DFT results

lithium chromate(V) (#215)
functional: r2SCAN+U
ΔH_f: -1.95 eV per atom

CrSe (P4/nmm)
functional: r2SCAN
ΔH_f: -0.55 eV per atom

Mn₂TaMoO₆ (#146)
functional: r2SCAN+U
ΔH_f: -2.43 eV per atom

LaFeRhO₆ (#11)
functional: r2SCAN+U
ΔH_f: -1.78 eV per atom

LiAg2VO4 (C2/c)
functional: r2SCAN+rVV10
ΔH_f: -1.63 eV per atom

Cs₂In₂ClF₅ (#107)
functional: r2SCAN+rVV10
ΔH_f: -2.58 eV per atom

VFeRu2 (Fm-3m)
functional: PBE
ΔH_f: -0.09 eV per atom

Ti₄Co₂N (#227)
functional: r2SCAN
ΔH_f: -0.82 eV per atom

Li3MnF7 (R3m)
functional: r2SCAN+U
ΔH_f: -2.87 eV per atom

Ba₃Zn₂F₁₀ (#139), spin-restricted
functional: r2SCAN
ΔH_f: -3.52 eV per atom

TaBe₃ (#166)
functional: r2SCAN
ΔH_f: -0.26 eV per atom

LiMn₂Cr₂O₈ (#44)
functional: r2SCAN
ΔH_f: -2.14 eV per atom

BaInS2Cl (C2221)
functional: r2SCAN+rVV10
ΔH_f: -1.78 eV per atom

Ba₂Pt₃Zn₁₄ (#160), spin-restricted
functional: r2SCAN
ΔH_f: -0.36 eV per atom

Sc₄Ni₅Ga₃ (#6)
functional: PBE
ΔH_f: -0.59 eV per atom

LaMnO₄(OH)₂ (#22)
functional: r2SCAN
ΔH_f: -1.76 eV per atom

Th₂PuO₆ (#164)
functional: r2SCAN
ΔH_f: -3.98 eV per atom

Ta₃W₃B₂P₄ (#38), spin-restricted
functional: PBE
ΔH_f: -0.60 eV per atom

Ca₂SnP₂Cl₂ (#166)
functional: PBE
ΔH_f: -1.30 eV per atom

YGaCl (#164)
functional: r2SCAN+rVV10
ΔH_f: -1.64 eV per atom

KGdPd6 (P4/mmm)
functional: r2SCAN
ΔH_f: -0.29 eV per atom

LaSbTe (#62)
functional: r2SCAN+rVV10
ΔH_f: -1.47 eV per atom

HfNbBe₂B₂ (#194)
functional: r2SCAN
ΔH_f: -0.69 eV per atom

Y2WO6 (C2/c)
functional: PBE
ΔH_f: -3.03 eV per atom
experiment: Y2WO6 (P2/c): formation enthalpy -2929 kJ/mol